First-principles data

[PBEsol (partly with r²SCAN force constants) + T-matrix and Boltzmann transport] zinc-blende GaAs [#216], lead replacing gallium (Pb_Ga), [defect] = 1×10²⁰ cm⁻³, q = +1, ignoring scattering from mobile carriers (remark: the same calculation in r2SCAN missed its lab check on dopants that give free carriers; from a small supercell, whose images affect the defect strongly): average mass-only phonon-defect scattering rate at 0.5 THz = 0.060 ns⁻¹, average mass-only phonon-defect scattering rate at 1 THz = 2.0 ns⁻¹, average mass-only phonon-defect scattering rate at 1.5 THz = 69 ns⁻¹, average mass-only phonon-defect scattering rate at 2 THz = 39 ns⁻¹, average mass-only phonon-defect scattering rate at 3 THz = 24 ns⁻¹, average mass-only phonon-defect scattering rate at 4 THz = 16 ns⁻¹
[PBEsol (partly with r²SCAN force constants) + T-matrix and Boltzmann transport] alpha-Ga2O3 [#167], boron replacing gallium (B_Ga), charge state 0, optimized geometry with off-center B, 1E20 defects/cc (remark: the same calculation in r2SCAN missed its lab check; the change in the bonds probably reaches beyond the atoms calculated): average mass-only phonon-defect scattering rate at 1.5 THz = 0.18 ns⁻¹, average mass-only phonon-defect scattering rate at 2 THz = 0.56 ns⁻¹, average mass-only phonon-defect scattering rate at 3 THz = 2.9 ns⁻¹, average mass-only phonon-defect scattering rate at 4 THz = 13 ns⁻¹, average mass-only phonon-defect scattering rate at 6 THz = 48 ns⁻¹, average mass-only phonon-defect scattering rate at 8 THz = 50 ns⁻¹
[PBEsol (partly with r²SCAN force constants) + T-matrix and Boltzmann transport] zinc-blende BP, gallium replacing boron (Ga_B), with 1 × 10²⁰ cm⁻³ of charge-neutral defects (remark: the same calculation in r2SCAN missed its lab check): average mass-only phonon-defect scattering rate at 1.5 THz = 0.15 ns⁻¹, average mass-only phonon-defect scattering rate at 2 THz = 0.55 ns⁻¹, average mass-only phonon-defect scattering rate at 3 THz = 4.1 ns⁻¹, average mass-only phonon-defect scattering rate at 4 THz = 26 ns⁻¹, average mass-only phonon-defect scattering rate at 6 THz = 190 ns⁻¹, average mass-only phonon-defect scattering rate at 8 THz = 74 ns⁻¹
[PBEsol (partly with r²SCAN force constants) + T-matrix and Boltzmann transport] beta-Si3N4, vanadium replacing silicon, defect density 1e20 cm-3, -1 charge state, 2 unpaired spins, electron-phonon scattering not included (remark: the same calculation in r2SCAN missed its lab check on dopants that give free carriers; leaves out scattering by the defect's spin or reorientation; this method makes the pure crystal's conductivity far too high): average mass-only phonon-defect scattering rate at 2 THz = 0.11 ns⁻¹, average mass-only phonon-defect scattering rate at 3 THz = 0.76 ns⁻¹, average mass-only phonon-defect scattering rate at 4 THz = 2.1 ns⁻¹, average mass-only phonon-defect scattering rate at 6 THz = 20 ns⁻¹, average mass-only phonon-defect scattering rate at 8 THz = 29 ns⁻¹, average mass-only phonon-defect scattering rate at 12 THz = 27 ns⁻¹
[HSE06 (partly with r²SCAN force constants) + T-matrix and Boltzmann transport] BN [F-43m], Ni on B's site, neutral, 3 unpaired electrons, 1e20 defects/cm³ (remark: the same calculation in r2SCAN missed its lab check; leaves out scattering by the defect's spin or reorientation; from a small supercell, whose images affect the defect strongly): average mass-only phonon-defect scattering rate at 3 THz = 0.37 ns⁻¹, average mass-only phonon-defect scattering rate at 4 THz = 1.4 ns⁻¹, average mass-only phonon-defect scattering rate at 6 THz = 13 ns⁻¹, average mass-only phonon-defect scattering rate at 8 THz = 130 ns⁻¹, average mass-only phonon-defect scattering rate at 12 THz = 160 ns⁻¹, average mass-only phonon-defect scattering rate at 16 THz = 70 ns⁻¹
[HSE06 (partly with r²SCAN force constants) + T-matrix and Boltzmann transport] diamond (C), antimony on a lattice site (Sb_C), [defect] = 1×10²⁰ cm⁻³, q = +1, ignoring scattering from mobile carriers (remark: the same calculation in r2SCAN missed its lab check on dopants that give free carriers; from a small supercell, whose images affect the defect strongly): average mass-only phonon-defect scattering rate at 4 THz = 6.2 ns⁻¹, average mass-only phonon-defect scattering rate at 6 THz = 110 ns⁻¹, average mass-only phonon-defect scattering rate at 8 THz = 950 ns⁻¹, average mass-only phonon-defect scattering rate at 12 THz = 110 ns⁻¹, average mass-only phonon-defect scattering rate at 16 THz = 61 ns⁻¹, average mass-only phonon-defect scattering rate at 24 THz = 75 ns⁻¹
[r²SCAN + T-matrix and Boltzmann transport] 4H-SiC, tantalum replacing carbon (Ta_C), 4H polytype, C k site, charge state +1, Ta relaxed off-site, free-carrier scattering neglected, defect concentration 1×10²⁰ cm⁻³ (remark: this method missed its lab check on dopants that give free carriers): average mass-only phonon-defect scattering rate at 2 THz = 4.1 ns⁻¹, average mass-only phonon-defect scattering rate at 3 THz = 49 ns⁻¹, average mass-only phonon-defect scattering rate at 4 THz = 670 ns⁻¹, average mass-only phonon-defect scattering rate at 6 THz = 150 ns⁻¹, average mass-only phonon-defect scattering rate at 8 THz = 64 ns⁻¹, average mass-only phonon-defect scattering rate at 12 THz = 80 ns⁻¹
[PBEsol (partly with r²SCAN force constants) + T-matrix and Boltzmann transport] α-Al2O3 [R-3c], Be on Al's site, charge -1, Be relaxed off the site, no free-carrier scattering, 1e20 defects/cm³ (remark: the same calculation in r2SCAN missed its lab check on dopants that give free carriers): average mass-only phonon-defect scattering rate at 2 THz = 0.034 ns⁻¹, average mass-only phonon-defect scattering rate at 3 THz = 0.17 ns⁻¹, average mass-only phonon-defect scattering rate at 4 THz = 0.56 ns⁻¹, average mass-only phonon-defect scattering rate at 6 THz = 3.3 ns⁻¹, average mass-only phonon-defect scattering rate at 8 THz = 15 ns⁻¹, average mass-only phonon-defect scattering rate at 12 THz = 23 ns⁻¹
[r²SCAN + T-matrix and Boltzmann transport] zinc-blende AlAs [F-43m], Ru on Al's site, charge +1, no free-carrier scattering, 1e20 defects/cm³ (remark: this method missed its lab check on dopants that give free carriers): average mass-only phonon-defect scattering rate at 0.5 THz = 0.016 ns⁻¹, average mass-only phonon-defect scattering rate at 1 THz = 0.33 ns⁻¹, average mass-only phonon-defect scattering rate at 1.5 THz = 2.8 ns⁻¹, average mass-only phonon-defect scattering rate at 2 THz = 24 ns⁻¹, average mass-only phonon-defect scattering rate at 3 THz = 41 ns⁻¹, average mass-only phonon-defect scattering rate at 4 THz = 25 ns⁻¹
[r²SCAN + T-matrix and Boltzmann transport] zinc-blende InP [#216], germanium replacing indium (Ge_In), [defect] = 1×10²⁰ cm⁻³, q = +1, ignoring scattering from mobile carriers (remark: this method missed its lab check on dopants that give free carriers): average mass-only phonon-defect scattering rate at 0.5 THz = 0.0069 ns⁻¹, average mass-only phonon-defect scattering rate at 1 THz = 0.14 ns⁻¹, average mass-only phonon-defect scattering rate at 1.5 THz = 1.2 ns⁻¹, average mass-only phonon-defect scattering rate at 2 THz = 8.9 ns⁻¹, average mass-only phonon-defect scattering rate at 3 THz = 39 ns⁻¹
[r²SCAN + T-matrix and Boltzmann transport] zinc-blende GaP [#216], aluminum replacing gallium (Al_Ga), with 1 × 10²⁰ cm⁻³ of charge-neutral defects (remark: this method missed its lab check): average mass-only phonon-defect scattering rate at 0.5 THz = 0.0034 ns⁻¹, average mass-only phonon-defect scattering rate at 1 THz = 0.057 ns⁻¹, average mass-only phonon-defect scattering rate at 1.5 THz = 0.32 ns⁻¹, average mass-only phonon-defect scattering rate at 2 THz = 1.2 ns⁻¹, average mass-only phonon-defect scattering rate at 3 THz = 12 ns⁻¹
[HSE06 (partly with r²SCAN force constants) + T-matrix and Boltzmann transport] zincite (ZnO), arsenic replacing zinc (As_Zn), [defect] = 1×10²⁰ cm⁻³, q = +3, ignoring scattering from mobile carriers (remark: the same calculation in r2SCAN missed its lab check on dopants that give free carriers): average mass-only phonon-defect scattering rate at 1.5 THz = 0.020 ns⁻¹, average mass-only phonon-defect scattering rate at 2 THz = 0.075 ns⁻¹, average mass-only phonon-defect scattering rate at 3 THz = 1.1 ns⁻¹, average mass-only phonon-defect scattering rate at 4 THz = 1.6 ns⁻¹
[HSE06 (partly with r²SCAN force constants) + T-matrix and Boltzmann transport] AlSb [F-43m], Zn on Al's site, charge -1, no free-carrier scattering, 1e20 defects/cm³ (remark: the same calculation in r2SCAN missed its lab check on dopants that give free carriers): average mass-only phonon-defect scattering rate at 0.5 THz = 0.0064 ns⁻¹, average mass-only phonon-defect scattering rate at 1 THz = 0.14 ns⁻¹, average mass-only phonon-defect scattering rate at 1.5 THz = 1.8 ns⁻¹, average mass-only phonon-defect scattering rate at 2 THz = 8.5 ns⁻¹, average mass-only phonon-defect scattering rate at 3 THz = 5.6 ns⁻¹
[r²SCAN + T-matrix and Boltzmann transport] wurtzite GaN [#186], molybdenum replacing gallium (Mo_Ga), defect density 1e20 cm-3, +1 charge state, 2 unpaired spins, electron-phonon scattering not included (remark: this method missed its lab check on dopants that give free carriers; leaves out scattering by the defect's spin or reorientation): average mass-only phonon-defect scattering rate at 1 THz = 0.0066 ns⁻¹, average mass-only phonon-defect scattering rate at 1.5 THz = 0.036 ns⁻¹, average mass-only phonon-defect scattering rate at 2 THz = 0.13 ns⁻¹, average mass-only phonon-defect scattering rate at 3 THz = 1.0 ns⁻¹, average mass-only phonon-defect scattering rate at 4 THz = 8.1 ns⁻¹, average mass-only phonon-defect scattering rate at 6 THz = 11 ns⁻¹
[r²SCAN + T-matrix and Boltzmann transport] periclase (MgO), boron replacing magnesium (B_Mg), q = 0, 1 unpaired e⁻, off-site B, n_def = 1 × 10²⁰ cm⁻³ (remark: this method missed its lab check; leaves out scattering by the defect's spin or reorientation): average mass-only phonon-defect scattering rate at 2 THz = 0.026 ns⁻¹, average mass-only phonon-defect scattering rate at 3 THz = 0.13 ns⁻¹, average mass-only phonon-defect scattering rate at 4 THz = 0.43 ns⁻¹, average mass-only phonon-defect scattering rate at 6 THz = 2.2 ns⁻¹, average mass-only phonon-defect scattering rate at 8 THz = 8.9 ns⁻¹, average mass-only phonon-defect scattering rate at 12 THz = 15 ns⁻¹
[HSE06 (partly with r²SCAN force constants) + T-matrix and Boltzmann transport] zinc-blende GeSi, hafnium replacing germanium (Hf_Ge), ordered host, charge-neutral defect with hafnium relaxed off-center, defect density 1E20/cm³ (remark: the same calculation in r2SCAN missed its lab check; from a small supercell, whose images affect the defect strongly; the real, disordered material conducts heat much less well): average mass-only phonon-defect scattering rate at 0.5 THz = 0.021 ns⁻¹, average mass-only phonon-defect scattering rate at 1 THz = 0.44 ns⁻¹, average mass-only phonon-defect scattering rate at 1.5 THz = 3.8 ns⁻¹, average mass-only phonon-defect scattering rate at 2 THz = 41 ns⁻¹, average mass-only phonon-defect scattering rate at 3 THz = 57 ns⁻¹, average mass-only phonon-defect scattering rate at 4 THz = 35 ns⁻¹